Computed values

1. gas-phase reaction ZnCl(OSiH3) → ZnCl + OSiH3: r²SCAN-D4//PBE0-D3(BJ) (remark: not checked against measurements) bond dissociation energy at 298 K (as an enthalpy) 404.9 kJ mol⁻¹
2. the gas-phase reaction Cu(acac)(NMe3) → Cu(acac) + NMe3, acac: acetylacetonato: ωB97M-V//PBE0-D3(BJ) (remark: this method missed its lab check) bond dissociation energy at 298 K (as an enthalpy) 120.2 kJ mol⁻¹, ΔG (298 K, 1 bar) 73 kJ mol⁻¹, ΔG (500 K, 1 bar) 38 kJ mol⁻¹, ΔG (700 K, 1 bar) 5 kJ mol⁻¹